Calculated properties

crystal & space group & theory & result \\
\hline
Ni3CoO4 & Pm-3m & HSE06 & theoretical smallest direct band-gap energy E$_{g}$,dir 4.00 eV \\
Cs3P7 & R3 & HSEsol & theoretical smallest direct band-gap energy E$_{g}$,dir 1.99 eV; density 2.92 g cm⁻³; decomposition energy (negative if stable) 64 meV/atom \\
LaSeS & C2/m, No. 12 & HSE06 & theoretical smallest direct band-gap energy E$_{g}$,dir 2.43 eV \\
AuCuSe$_{4}$ & P2$_{1}$/m, No. 11 & HSE06 & theoretical smallest direct band-gap energy E$_{g}$,dir 1.15 eV \\
NbBr$_{4}$ & Cc, No. 9 & HSE06 & theoretical smallest direct band-gap energy E$_{g}$,dir 1.30 eV \\
CrSbSe$_{3}$ & Pnma, No. 62 & r²SCAN+rVV10 & theoretical smallest direct band-gap energy E$_{g}$,dir 1.13 eV \\
VSrCsO$_{4}$ & P2$_{1}$/m, No. 11 & PBE & theoretical smallest direct band-gap energy E$_{g}$,dir 3.95 eV \\
Fe$_{2}$CuO$_{6}$ & P312, No. 149 & r2SCAN & theoretical smallest direct band-gap energy E$_{g}$,dir 0.32 eV \\